DFT results

La3Ag4Sn2Ge2 (C2/m) by r2SCAN -> cell volume per atom 23.7 Å^3/atom
IrNi2Sb6 (P-31m) by PBEsol -> cell volume per atom 21.2 Å^3/atom